DFT results

Compound, Symmetry, Case, Method, Remark, Result
TaTi₂Sn₂Se₁₀ (tantalum titanium tin selenide), C2/m, "two-dimensional crystal, 2 monolayers", r²SCAN+D3(BJ), -, theoretical band gap 0.00 eV
Sr₃As₂ (strontium arsenide), Immm, "(010) face, d_slab = 8.9 Å", LDA, -, surface energy 0.57 J m⁻²
intermetallic Mn₂Zn₅, C2/c, "(110) face, d_slab = 8.6 Å", r2SCAN, not the ground state, surface energy 1.29 J m⁻²
intermetallic BaSr₂Cu, R3m, "La atom occupying a Sr lattice site (LaSr) (site 2 of 2), 1/14 substitution", PBEsol, -, electronic density of states near the Fermi level (within about 0.4 eV) 1.090 states/eV per atom